Calculated properties

We ran rev-vdW-DF2//r2SCAN+rVV10 on a neutral As atom on Si's site in Si(001)-(2×1):Cl (surface cell area 2.36 nm²) (remark: r2SCAN+rVV10 missed its lab check) and found that its segregation energy to the 6th atomic layer from the 9th (negative = energetically favored) is 0.01 eV and its segregation energy from the ninth atomic layer to the top atomic layer, with that site's Cl gone to the gas as ½ Cl2 (negative if favourable) is 0.74 eV.
When B substituting for Si at the coincidence interface of tetragonal MoSi2(110) with β-Si3N4(0001) (most open Si site, solute density 1/0.53 nm⁻², coincidence cell 3:1, twist 29.9°, ε(Si3N4) = 3.1%, 2.8%) is calculated with r²SCAN (remark: not checked against measurements; an idealized interface, with no sites tried inside the Si3N4), the energy change on moving the solute from a substitutional site in bulk MoSi2 to the segregation site is -0.28 eV.
We ran GGA-PBEsol on the solute W on the (111) surface of Cu (Fm-3m) (unreconstructed, with the A step (close-packed, with a square microfacet), on the vicinal (557) surface with terraces 12.4 Å wide, one W per 7.6 Å of step, with W in place of a top-layer Cu atom in the terrace's middle) (remark: converged only to about 0.04 eV) and found that its WF shift vs. the pristine surface is 0.12 eV.
When a surface O atom (bonded to Si, and to Si of the adsorbate; 0.5 Å below the adsorbate-free surface's top heavy atom) beside the adsorbed product of the step O-H* + SiH3(NSi2H6) → O-SiH2(NSi2H6)* + H2 on a-SiO2 with OH coverage of 4.1 nm⁻² (surface coverage 0.69 nm⁻²) is calculated with r2SCAN ΔSCF on r2SCAN+rVV10 geometries (remark: its lab check passed, but had no case like this; one small patch, and a learned potential made the glass; the surface is metastable, as it has a lower form; the product may have lower forms), the O 1s XPS binding energy referred to the vacuum level of the surface before adsorption and calibrated to a single measured peak is 538.00 eV, the O 1s relative binding energy (substrate line set to zero) is -0.20 eV, the initial-state contribution to the substrate-referenced oxygen 1s binding-energy shift is -0.23 eV and the final-state relaxation term in BE(O 1s) − BE(substrate O 1s) is 0.03 eV.
When the step in which adsorbed CH3C(CH3)N and adsorbed O react to give adsorbed CH3C(CH2)N and adsorbed OH on Ni(111) is calculated with r2SCAN+rVV10//rev-vdW-DF2 (remark: not checked against measurements), the ΔE of reaction with adsorbates at infinite separation is 0.19 eV.
We ran ωB97X-D3(BJ) on the transition state of the gas-phase reaction Hf(N(CH3)2)4 + cyclo[NHSiH2NHSiH2] → Hf(cyclo[NSiH2NHSiH2])(N(CH3)2)3 + HN(CH3)2 (singlet path; second reactant: a molecular model of a silazane ring of two Si; surface modeled: silicon nitride) and found that its magnitude of the imaginary vibrational frequency is 1094 cm^-1, its Hf–H bond length (additional bond between the reactants) is 2.21 angstrom, its MBO of the extra Hf–H bond between the two reactants is 0.13 and its q_Hirshfeld (first reactant fragment) is 0.11 e.
When the step in which adsorbed CH3CHC(O)CHCHCCH and adsorbed O react to give adsorbed CH2CHC(O)CHCHCCH and adsorbed OH on Mo(110) is calculated with optB88-vdW//rev-vdW-DF2 (remark: not checked against measurements), the ΔE of reaction with adsorbates at infinite separation is 0.58 eV.
We ran optB88-vdW//r2SCAN+rVV10 on the reaction WCl5 → WCl4* + Cl* on amorphous HfO2 with 6.7×10¹⁴ OH/cm² (1.19 nm² surface unit cell) (remark: r2SCAN+rVV10 missed its lab check on barriers; a higher saddle may lie on the way; includes a rearrangement of the surface; one patch of a glass that a learned potential made; other bonds change too) and found that its energy barrier with respect to the adsorbed state is 0.37 eV.
When NO overlayer on HfN(100) with both Hf and N exposed (1.03 nm² surface supercell) is calculated with harmonic free energies on RPBE//rev-vdW-DF2 (remark: not checked against measurements; rough, and ignores reactions; a lower bound, as no denser layer was counted), the thermodynamic equilibrium coverage (T = 200 °C, p = 10 Pa NO) is 5.8 per nm² and the thermodynamic equilibrium coverage (T = 300 °C, p = 10 Pa NO) is 5.8 per nm².
When the gas-phase dissociative electron attachment e⁻ + Si(NMe2)3(OiPr) → Si(NMe2)2(OiPr) + NMe2⁻ is calculated with B2GP-PLYP-D3(BJ)//ωB97X-D3(BJ) (remark: not checked against measurements), the thermochemical threshold at 0 K is 3.81 eV.
When layered hexagonal (held flat) AlN with Sc on 16.7% of the cation sites (clamped to the wurtzite phase's (0001) plane at 0% biaxial strain, one quasi-random Al40Sc8N48 cell) is calculated with HSE06 on r2SCAN+rVV10 geometries (remark: not checked against measurements), the energy relative to the wurtzite film is 327.2 meV per formula unit.
When the Ni/Si-terminated NiSi(010) slab with Al substituted for one of its top-layer Si atoms (c > a > b cell setting) is calculated with BEEF-vdW on rescaled rev-vdW-DF2 geometries (remark: the same calculation in rev-vdW-DF2 missed its lab check on pure metals), the Al_Si defect formation energy with chemical potentials from solid Al and solid Si is -0.23 eV and the segregation energy E_seg with respect to the same type of site at a depth of 5.0 Å (negative if this site is favoured) is -0.18 eV.